First-principles data

Crystal, Case, Method, Remark, Result
"SiMe3(OMe) adsorbed on dried amorphous SiO2, with strained, exposed Si and 1.4 free OH per nm²", "coverage 0.69 per nm², intact", CCSD(T)-corrected RPA+rSE//r2SCAN+rVV10, "not checked against measurements; one small patch, and a learned potential made the glass; the surface is metastable, as it has a lower form", adsorption energy (negative if bound) -1.47 eV
HF* → F* + H* on Ni/Si-terminated NiSi(111), -, RPBE//rev-vdW-DF2, not checked against measurements, energy of reaction with all species adsorbed separately -2.01 eV
substitutional N on the O site in amorphous In-Ga-O (In:Ga = 2:1), "parent site O, CN = 3: Ga 1.90 Å, In 2.03 Å, In 2.18 Å, Fermi level: CBM, references: ½N2, ½O2", HISS, "a learned potential made the glass; not checked against measurements, and a related check on crystals missed; one site in one model", energy of formation for charge state +1 5.57 eV; energy of formation for charge state -1 4.58 eV
the gas-phase reaction WF6 + B(OH)(OSiH3)2 → W(OB(OSiH3)2)F5 + HF, second reactant: a molecular model of boron's hydroxyl; surface modeled: silica, PW6B95-D3(BJ)//ωB97X-D3(BJ), not checked against measurements, ΔH_rxn at 298 K 4.4 kJ/mol
low-density amorphous InGaZnO4 (5.53 g/cm³), "Ga atom (bonded to 4 O; 3.96 Å from the defect) at an O vacancy (charge +2; the missing O was bonded to 2 In, 1 Ga and 1 Zn; nearest metals Zn at 2.2 Å, In at 2.5 Å, In at 2.6 Å, Ga at 3.0 Å and Ga at 3.3 Å)", DFT-r2SCAN, "not checked against measurements; a learned potential made the glass; includes a lasting rearrangement of the glass; without the cell's charged background, about 0.2 eV higher per unit of positive charge; with the core hole its sign may differ", initial-state Ga 1s core-level binding energy shift relative to the Ga average in the defect-free film 0.24 eV; change in the atom's initial-state Ga 1s binding energy on introducing the defect 0.03 eV
gas-phase reaction BiCl2(OEt) → BiCl2 + OEt, -, ωB97M(2)//PBE0-D3(BJ), not checked against measurements, bond dissociation energy at 298 K (as an enthalpy) 263.1 kJ/mol
"hydroxylated α-Al2O3(0001), with 15.3 bridging OH per nm²", "ordered monolayer of the aminosilane C14H16F17NSi (O-H* + R-SiMe2(NMe2) → O-SiMe2R* + HNMe2, R = 1H,1H,2H,2H-perfluorodecyl)", r2SCAN+rVV10 on rev-vdW-DF2 geometries, "not checked against measurements; a small difference, which magnifies errors", differential reaction energy per molecule from 2.04 to 2.56 molecules/nm² (negative = favorable) -1.1 eV; differential reaction energy per molecule from 2.56 to 3.41 molecules/nm² (negative = favorable) 5.1 eV
a-TiO2 with an OH site density of 4.1 sites/nm², "reaction C4H9S* + H* → BuSH at a full inhibitor layer of butanethiol (bound by BuSH + OH* → C4H9S* + H2O; 2.7 per nm²), supercell area of 1.46 nm²", transition-state theory on r2SCAN+rVV10, this method missed its lab check on layers' densities and losses; a higher saddle may lie on the way; one patch of a glass that a learned potential made; the reference surface relaxed to a lower form, forward Arrhenius activation energy at 250 °C 0.74 eV; forward Arrhenius parameter lg(A/s⁻¹) at 250 °C 12.7; log10 of the forward rate constant in s⁻¹ at 250 °C 5.6; log10 of the back-reaction rate constant in s⁻¹ at 250 °C 2.2
bare Cu(111), "(diisopropylamino)silane adsorbed, 0.88 nm² cell, gas at 10 Pa", transition-state theory on r2SCAN+rVV10, -, "log10 of the equilibrium fractional coverage of the molecular (non-dissociated) precursor state at 250 °C, ignoring its reactions -2.5"
Al2O3 on indium-terminated (001) InP, mean line of the regular O atoms inside the amorphous Al2O3 in a stack, r2SCAN ΔSCF on HSE06 geometries, one small model of the interface, "energy separation between the O 1s core level and the InP VBM, after calibration to one experimental XPS peak 530.20 eV"
amorphous Si3N4 with surface densities of 4.3 NH2 and 4.3 NH per nm², "reaction Ru(dmbd)(CO)3 → RuC9H10O3(NH2)* (in which the surface's Si-N bond parts, with what it took from the surface in brackets; Ru(dmbd)(CO)3 = tricarbonyl(2,3-dimethylbutadiene)ruthenium) at a full inhibitor layer of acetic acid (bound by AcOH + NH2* → C2H3O2* + NH3; 4.3 per nm²), less one molecule per cell,, supercell area of 1.16 nm²", r2SCAN+rVV10, an unconfirmed saddle; one patch of a glass that a learned potential made; the slab has a lower form, transition-state O–Si distance (reacting atoms) 2.10 angstrom; transition-state C–N distance (reacting atoms) 1.47 angstrom; transition-state Si–N distance (reacting atoms) 1.97 angstrom
wurtzite GaN with Y on 16.7% of the cation sites, "(0001) film at 0% biaxial strain, one quasi-random Ga40Y8N48 cell, single domain", DFT-r2SCAN, not checked against measurements, "e33 piezoelectric coefficient 1.29 C m⁻²; e31 piezoelectric coefficient -0.55 C m⁻²; e15 piezoelectric coefficient -0.33 C m⁻²; effective piezoelectric stress coefficient e31,f of a clamped film -1.07 C m⁻²"
the reaction CH3C(CH2)N* → CH3C(CH)N* + H* on Al/Ni-terminated NiAl(110), -, RPBE//rev-vdW-DF2, -, transition-state energy relative to the adsorbed reactant 0.76 eV
amorphous indium gallium zinc oxide with an atomic ratio of In:Ga:Zn = 5:1:6, "O atom (bonded to 2 In and 2 Zn; 2.60 Å from the defect) at interstitial H (charge +1; as a hydroxyl; nearest metals Zn at 2.5 Å, In at 2.6 Å, In at 2.7 Å, In at 3.1 Å and Ga at 3.2 Å)", HSE06 on r2SCAN geometries, such values missed their lab check; a learned potential made the glass, ¹⁷O C_Q 4.50 MHz
the aqueous cleavage of the Al-O bond of Al(OH)2(H2O)-OAl(OH)2(H2O) (a cluster model of Al2O3) by Cl⁻, "3 further explicit waters, etchant at 1 mol/L, a path on which the metal first binds the new group", LC-ωPBE-D3(BJ)/SMD//B3LYP-D4, "this method missed its lab check; the metal has fewer neighbors than in many solids, so may react far more easily than its film; the metal may hold too few waters; ωB97M-V's barriers on metals are below measured ones; forms with a further bridge, which can be much lower, were left out", Gibbs free energy barrier at 25 °C (largest rise from the reactants or any preceding minimum) 42.1 kJ/mol; common logarithm of the transition-state theory (TST) rate per bond per second in 1 molar etchant at 25 °C 5.4
interstitial H near the interface of nitrided SiO2 on the polar faces of 4H-SiC, "1.5 Å into the amorphous SiO2 from interface 1, the Si face, (0001), of 4H-SiC against nitrided SiO2, bonded to 1 C at charge +2, bonded to 1 C at charge -1, Fermi level at the VBM of 4H-SiC, against H2 molecules", DFT-r2SCAN, one site in one model; includes a wider rearrangement of the stack; not converged with the cell's size; not checked against measurements, formation energy for a defect charge of +1 -2.12 eV